DFT results

formula & system & method & remark & result \\
\hline
gas-phase reaction InBr3(OH2) → InBr3 + H2O & - & a collision-limit estimate on PBE0-D3(BJ) & not checked against measurements & log10 of an upper bound on the high-pressure rate constant in s⁻¹ (200 °C) 8.9; log10 of an upper bound on the high-pressure rate constant in s⁻¹ (300 °C) 10.2; log10 of an upper bound on the high-pressure rate constant in s⁻¹ (400 °C) 11.1 \\
amorphous InGaZnO4 of low density (4.75 g/cm³) & O atom (bonded to 1 In and 2 Ga; 2.89 Å from the defect) at an O vacancy (charge 0; the missing O was bonded to 2 Ga and 1 Zn; nearest metals Zn at 1.3 Å, Ga at 1.6 Å, Ga at 1.7 Å, Ga at 3.5 Å and In at 3.8 Å) & LAK on r2SCAN geometries & such values missed their lab check; a learned potential made the glass & quadrupole coupling C_Q of ¹⁷O 5.26 MHz \\
gas-phase dissociative electron attachment e⁻ + c-C4H6F2 → C4H6F⁻ (SMILES F[C]1CCC1) + F & parent molecule: 1,1-difluorocyclobutane & PBE0-D3(BJ)//ωB97X-D3(BJ) & not checked against measurements & thermochemical threshold energy at 0 K 4.92 eV \\
SiC on the Ru/Si-terminated CsCl-type RuSi(110) surface & - & rev-vdW-DF2 & - & net Bader charge on the adsorbate -0.98 e; work function change on adsorption (one adsorbate per 0.97 nm²) 0.02 eV; highest harmonic wavenumber of the adsorbate 987 cm-1 \\
bare (111) face of copper & reaction C4H9S* + H2O → BuSH + OH* at a full inhibitor layer of butanethiol (bound by BuSH → C4H9S* + ½ H2; 6.1 per nm²), 1.48 nm² supercell, gas pressure 10 Pa & transition-state theory on rev-vdW-DF2//r2SCAN+rVV10 & r2SCAN+rVV10 missed its lab check on layers' densities and losses & Arrhenius activation energy of desorption of the gaseous product (250 °C) 0.63 eV; log10 of the rate constant of desorption of the gaseous product in s⁻¹ (250 °C) 12.9 \\
polar orthorhombic (Pca21) Hf0.5Zr0.5O2 with Mg on 3.12% of the cation sites and compensating vacancies on 1.56% of the O sites & (001) film at -2% biaxial strain, one quasi-random Zr16Hf15MgO63 cell, uniform polarization reversal through the tetragonal structure & r2SCAN+rVV10 & not checked against measurements & switching barrier 51.4 meV per formula unit; energy of the reversed state relative to the start, with the dopants left in place 12.8 meV per formula unit; spontaneous polarization (half the charge switched along c) 55.5 μC/cm² \\
HfSiO4 on Si(001) & O atom (bonded to 2 Si at 1.64 Å with an angle of 143°; 4.1 Å from the defect's centre; 0.1 Å into the Si from the interface) at a Si dangling bond (backed by three Si) (charge -1; 0.2 Å into the Si from the interface) in a stack & PBEsol ΔSCF on HSE06 geometries & atoms' shifts narrowly missed their lab check; one small model of the interface; includes this model's interface dipole & core-level O 1s binding-energy shift (relative to the mean line inside the amorphous HfSiO4 without the defect) -0.66 eV; initial-state part of the O 1s shift (relative to the mean line inside the amorphous HfSiO4 without the defect) -0.14 eV; final-state (screening) part of the O 1s shift (relative to the mean line inside the amorphous HfSiO4 without the defect) -0.52 eV \\
monoclinic HfO$_2$($\bar{1}$11) hydroxylated to 2.3 bridged and 2.3 terminal OH groups/nm² & O atom (in Br2HHfO; bonded to H and Hf) of the adsorbed product of the step O-HfBr3* + H2O → O-HfBr2(OH)* + HBr (earlier: HfBr4 binds at O-H and loses Br as HBr), adsorption density 0.76 nm⁻² & PBEsol ΔSCF on r2SCAN+rVV10 geometries & its lab check passed, but had no case like this; the product may have lower forms & core-level O 1s binding energy (from the vacuum level of the adsorbate-free surface, calibrated to one measured line) 536.64 eV; core-level O 1s binding-energy shift (relative to the substrate's own line) 1.30 eV \\